1. reaction WH2Cp2* → WH2(cyclo[CCHCHCHCH])(Cp)* + H* on W(110): rev-vdW-DF2 (remark: this method puts whole depositions too far uphill) reaction energy E_rxn, non-interacting separate adsorbates -0.81 eV